Simulation summary

crystal	symmetry	system	functional	remark	result
LaAg4Zn8	C2/m, monoclinic	neutral silver monovacancy (V(Ag)) (site 1 of 2), pure-element reservoirs, 26-atom supercell	DFT (PBEsol)	-	energy of formation 0.86 eV
NiAu	P4/nmm, tetragonal	(001) face, 6.9 Å thin film	PBEsol+SOC	-	vacuum work function 5.16 eV
tetragonal STO	-	rhodium on the titanium site (Rh(Ti)), 1-in-8 replacement	HSE06 hybrid DFT	doubtful	cell spin magnetic moment 1 μB
GaBiO4	Cmmm, orthorhombic	nitrogen on the oxygen site (N(O)) (next to 1 Bi and 2 Ga), 1-in-16 replacement	r2SCAN meta-GGA	-	a-axis length 6.600 angstrom; lattice parameter b 6.708 angstrom; lattice parameter c 3.240 angstrom; ⟨d_NN⟩ (dopant site, 3-fold coordination) 2.084 angstrom; atomic volume change ΔΩ/Ω_0 1.061 %
Ga6Se5S	-	sheet	HISS	doubtful	E_vac − E_VBM 6.62 eV
Sr2Cu2CoO2S2	I4/mmm, tetragonal	(100) face, 7.6 Å thin film	DFT (PBEsol)	-	surface energy per unit area 0.91 J m-2
MgIrRhAl	F-43m, cubic	-	PET-OMat-S (machine-learned potential)	-	E_form -0.76 eV per atom
TiNbMnRu	-	(110) film, about 9 Å thick, with Co for the outermost Mn	DFT (PBEsol)	-	vacuum work function 4.53 eV
Mg2LaZn2	-	(100) film, ~9 Å thick, indexed on the ordered crystal's axes, outermost La replaced by Ce	HISS	-	magnetization M 0.18 μB/atom
beta-sodium borohydride	P42/nmc, tetragonal	(110) face, 9.0 Å thin film	TPSS	doubtful: it includes the strain energy of another functional's geometry	surface energy per unit area 0.07 J m-2
Ba2Pt6GeAs	R-3m	(11-20) surface, 13.4 Å film	DFT (PBEsol)	-	N(E) within ~0.2 eV of E_F 0.388 states/eV per atom
Nb2FeB2	P4/mbm, tetragonal	nickel on the iron site (Ni(Fe)), 1-in-6 replacement	PBEsol+DMFT	-	largest lasting magnetic moment of any d shell in the paramagnetic regime 1.477 μB; largest instantaneous d-shell magnetic moment 2.125 μB
AuCu2Zn	I4/mmm, tetragonal	-	PET-MAD-S 1.6 (machine-learned potential)	-	softest optical mode frequency at q = 0 (negative if unstable) 98.05 cm⁻¹
Ba4CuZn	P4/mmm	(110) surface, 11.3 Å film	DFT (PBEsol)	-	vacuum work function 2.43 eV
ordered Si0.5Ge1.5C3	Cm, monoclinic	-	GFN1-xTB (tight binding)	-	volume 10.8 Å³/atom
SrPd2As3P	Imm2, orthorhombic	-	DFT (PBEsol)	-	volume 21.7 Å³/atom